Computed values

Q: What does RPBE//rev-vdW-DF2 give for the decomposition of surface-bound CH3CCH to surface-bound CH2CCH and hydrogen adatom on Mo(111) (remark: not checked against measurements)?
A: The reaction energy at infinite separation of the adsorbed species is -0.35 eV.

Task: estimate the RPBE//rev-vdW-DF2 result for dissociation of adsorbed SiHI2 into adsorbed SiHI and an adsorbed I atom on Si-terminated IrSi(011) (axes b < a < c) (remark: not checked against measurements).
Answer: reaction energy at infinite separation of the adsorbed species -0.53 eV

Task: estimate the rev-vdW-DF2 result for the decomposition of surface-bound IrH(CO) to surface-bound Ir(CO) and hydrogen adatom on Ir(111) (remark: this method puts whole depositions too far uphill).
Answer: reaction energy at infinite separation of the adsorbed species 0.14 eV

Task: estimate the r²SCAN+rVV10 result for the reaction HfCl4 → HfCl3* + Cl* on amorphous Ta2O5 film surface with an areal OH density of 4.7/nm² (A = 1.27 nm² per cell) (remark: not checked against measurements; one patch of a glass that a learned potential made; the slab has a lower form).
Answer: reaction energy from the separated reactants to the adsorbed products -2.20 eV

Task: estimate the PBE0-D3(BJ) on r²SCAN+rVV10 geometries result for the reaction Al-O + H2O → Al-OH + H-O of one molecule with one Al-O bond in a-Zr2Al2O7 (for one 1.75 Å Al–O bond chosen for a low-energy transition state, attacked Al bonded to 4 O, leaving O bonded to 2 Al and 1 Zr at 108° and 112° to that bond) (remark: the same calculation in r2SCAN+rVV10 missed its lab check on reaction energies; a learned potential made the glass; other bonds change too; the search is unsure in glasses with a metal; the molecule falls apart with no barrier; the attacked bond doesn't fully break).
Answer: energy change on reaction, starting from the free gas and the gas-free glass (negative when favoured) -0.54 eV

Task: estimate the optB88-vdW//r²SCAN+rVV10 result for the reaction AsH3 → AsH2* + H* (with the H going to the surface's O, opening one of the surface's Si-O bonds) on methylated amorphous SiO2 with 2.8 Si-CH3/nm² and 1.4 OH/nm² (model of SiOCH) (A = 1.45 nm² per cell) (remark: not checked against measurements; one patch of a glass that a learned potential made; the slab may have a lower form).
Answer: reaction energy from the separated reactants to the adsorbed products 1.35 eV

Q: What does rev-vdW-DF2 give for SiH4* + Cl* -> SiH3* + HCl* on Cu (111) (remark: not checked against measurements)?
A: The reaction energy at infinite separation of the adsorbed species is 0.67 eV.

Task: estimate the r²SCAN+rVV10//rev-vdW-DF2 result for the loss of one H atom from adsorbed CH3CH2CH3 to the Ni/Si-terminated NiSi(111) surface, leaving CH3CH2CH2* and H* (remark: not checked against measurements).
Answer: reaction energy at infinite separation of the adsorbed species -1.09 eV

Q: What does optB88-vdW//rev-vdW-DF2 give for the reaction CH3N(CH3)CHCN(CH3)CH3* → CH3N(CH2)CHCN(CH3)CH3* + H* on Co(0001) (remark: not checked against measurements)?
A: The reaction energy at infinite separation of the adsorbed species is -0.01 eV.

Q: What does RPBE//rev-vdW-DF2 give for EtCp–SiH2 bond cleavage in adsorbed cyclo[C(CH2CH3)(SiH2)CHCHCHCH] on Si-terminated NiSi2(111) (both fragments adsorbed) (remark: not checked against measurements)?
A: The reaction energy at infinite separation of the adsorbed species is -0.27 eV.

Q: What does RPBE//rev-vdW-DF2 give for the reaction CH2C(O)CHCHCHC* + O* → CH2C(O)CCHCHC* + OH* on Rh(211) (remark: not checked against measurements)?
A: The reaction energy at infinite separation of the adsorbed species is -0.17 eV.

Q: What does rev-vdW-DF2//r²SCAN+rVV10 give for the reaction MoO2Cl2 → MoOCl2* + O* (dissociative adsorption) on Pt(111) clean surface (A = 1.07 nm² per surface cell) (remark: not checked against measurements; its electronic state is in doubt; other bonds change too)?
A: The energy of reaction, from isolated reactants to product is -0.40 eV.

Q: What does r²SCAN+rVV10//rev-vdW-DF2 give for the reaction Ti(NH3)CpCl2* → TiCpCl2* + NH3* on N/Ti-terminated TiN(100) (remark: this method puts whole depositions too far uphill)?
A: The reaction energy at infinite separation of the adsorbed species is -0.94 eV.

Q: What does optB88-vdW//rev-vdW-DF2 give for the elementary step Ru(C2H5)(CO)2* + * → Ru(CO)2* + C2H5* on Ru(10-11) (remark: this method puts whole depositions too far uphill)?
A: The reaction energy at infinite separation of the adsorbed species is -0.12 eV.

Task: estimate the RPBE//rev-vdW-DF2 result for CH2NCH2(ads) → CH2NCH(ads) + H(ads) on Ni-terminated δ-Ni2Si(100) (axes b < a < c) (remark: not checked against measurements).
Answer: reaction energy at infinite separation of the adsorbed species 0.29 eV

Task: estimate the RPBE//r²SCAN+rVV10 result for the etch step (*Si)GeH2(OH) → *SiH + GeH(OH)(g) (GeH(OH) leaving) on Si(111), with one H on each top Si atom (1.15 nm² cell) (remark: not checked against measurements).
Answer: reaction energy (to the adsorbed products, before desorption) 0.97 eV

Task: estimate the rev-vdW-DF2//r²SCAN+rVV10 result for the reaction O-H* + HfCl4 → O-HfCl3* + HCl at a full inhibitor layer of 3-hexyne (bound by hexyne + H* → C6H11*; 2.7 per nm²) on amorphous TiO2 film surface with an areal OH density of 4.1/nm² (A = 1.46 nm² per cell) (remark: not checked against measurements; one patch of a glass that a learned potential made; the separated products may be too high).
Answer: E(separated products) − E(separated reactants) -0.30 eV

Task: estimate the r²SCAN+rVV10//rev-vdW-DF2 result for H elimination from adsorbed cyclo[CH(SiH2)CHCHCHCH] to adsorbed cyclo[CH(SiH)CHCHCHCH] plus adsorbed H on the Si-terminated CoSi2(111) surface (remark: not checked against measurements).
Answer: reaction energy at infinite separation of the adsorbed species -0.38 eV

Q: What does r²SCAN+rVV10//rev-vdW-DF2 give for dissociation of adsorbed SiCl2F into adsorbed SiCl2 and an adsorbed F atom on Si-terminated PtSi(011) (axes b < a < c) (remark: not checked against measurements)?
A: The reaction energy at infinite separation of the adsorbed species is -0.21 eV.

Task: estimate the rev-vdW-DF2//r²SCAN+rVV10 result for the reaction [C2H3O2]* + HfCpCl3 → Cl* + [C2H3O2]Hf(C5H5)Cl2* (HfCpCl3 = trichloro(cyclopentadienyl)hafnium) at a full inhibitor layer of acetic acid (bound by AcOH → C2H3O2* + ½ H2; 7.4 per nm²), less one molecule per cell, on clean W(110) surface (A = 1.48 nm² per cell) (remark: not checked against measurements; a product has no bond to the surface, and might desorb).
Answer: reaction energy from the separated reactants to the adsorbed products 0.26 eV

Q: What does optB88-vdW//rev-vdW-DF2 give for splitting of chemisorbed SiHCl2 into adsorbed SiCl2 and a hydrogen adatom on Si-terminated TaSi2(10-12) (remark: not checked against measurements)?
A: The reaction energy at infinite separation of the adsorbed species is -0.08 eV.

Q: What does r²SCAN on r²SCAN+rVV10 geometries give for the reaction Si-Si + HF → Si-F + H-Si of one molecule with one Si-Si bond in SiN:H (Si-rich, amorphous, H content 13 at.%, model Si52N56H16) (average of 3 typical bonds) (remark: the same calculation in r2SCAN+rVV10 missed its lab check on reaction energies; the glass is a bond-switching model; many such bonds gave no path)?
A: The energy change on reaction, starting from the free gas and the gas-free glass (negative when favoured) is -0.77 eV.

Task: estimate the rev-vdW-DF2 result for HCN_ads → CN_ads + H_ads on silicon-terminated tetragonal MoSi2(112) (remark: not checked against measurements; the surface itself rearranges).
Answer: reaction energy at infinite separation of the adsorbed species 0.24 eV

Q: What does rev-vdW-DF2//r²SCAN+rVV10 give for the reaction O-[C4H12NSi]* + HfCl4 → O-HfCl3* + [C4H12NSi]Cl at a full inhibitor layer of bis(dimethylamino)dimethylsilane (bound by SiMe2(NMe2)2 + H* → SiC4H12N* + C2H7N; 1.7 per nm²) on amorphous HfO2 film surface with an areal OH density of 6.7/nm² (A = 1.19 nm² per cell) (remark: not checked against measurements; one patch of a glass that a learned potential made)?
A: The reaction energy from the separated reactants to the adsorbed products is -0.10 eV and the E(separated products) − E(separated reactants) is 0.25 eV.

Q: What does rev-vdW-DF2 give for the reaction AlH2(N(CH3)3)* → AlH(N(CH3)3)* + H* on Al-terminated γ-TiAl(110) (remark: this method puts whole depositions too far uphill)?
A: The reaction energy at infinite separation of the adsorbed species is -0.25 eV.

Q: What does r²SCAN+rVV10//rev-vdW-DF2 give for the reaction Al(C2H5)2* + ScBr3* → Al(C2H5)2Br* + ScBr2* on Al/Sc-terminated Al3Sc(111) (remark: this method puts whole depositions too far uphill)?
A: The reaction energy at infinite separation of the adsorbed species is 0.88 eV.

Q: What does ωB97M-V//r²SCAN+rVV10 give for the reaction SiMe3(NMe2) → SiMe3* + NMe2* (SiMe3(NMe2) = (dimethylamino)trimethylsilane) on amorphous Al2O3 film surface with an areal OH density of 7.2/nm² (A = 1.11 nm² per cell) (remark: not checked against measurements; one patch of a glass that a learned potential made; the slab has a lower form)?
A: The reaction energy from the separated reactants to the adsorbed products is -0.09 eV.

Q: What does rev-vdW-DF2 give for the reaction Si2H6* → SiH3SiH2* + H* on Ru/Si-terminated CsCl-type RuSi(110) (remark: not checked against measurements; an adsorbate has partly split; a bond is so stretched that an adsorbate may be little more than its pieces)?
A: The reaction energy at infinite separation of the adsorbed species is 0.12 eV.

Task: estimate the RPBE//rev-vdW-DF2 result for the reaction NH* + O* → OH* + N* on N-terminated ε-TaN(10-11) (remark: not checked against measurements).
Answer: reaction energy at infinite separation of the adsorbed species 1.06 eV

Q: What does PBE0-D3(BJ) on r²SCAN+rVV10 geometries give for the reaction Si-O + HBr → Si-Br + H-O of one molecule with one Si-O bond in OSG network (SiCOH) of composition Si22C22O33H66 with as many CH3 groups as silicon atoms (lowest located in a site search for this bond type) (remark: the same calculation in r2SCAN+rVV10 missed its lab check on reaction energies; the glass is a bond-switching model)?
A: The energy change on reaction, starting from the free gas and the gas-free glass (negative when favoured) is -0.32 eV.

Q: What does RPBE//rev-vdW-DF2 give for the dissociation of adsorbed Mo(NH3)I into adsorbed Mo(NH3) and I on Mo/N-terminated β-Mo2N(001) (remark: this method puts whole depositions too far uphill)?
A: The reaction energy at infinite separation of the adsorbed species is -0.04 eV.

Q: What does optB88-vdW//rev-vdW-DF2 give for the elementary step Ta(C2H5)Cl4(ads) + H(ads) → TaCl4(ads) + C2H6(ads) on the Al-terminated (110) surface of Al3Ta (remark: this method puts whole depositions too far uphill; the program warned about an electronic state)?
A: The reaction energy at infinite separation of the adsorbed species is -1.41 eV.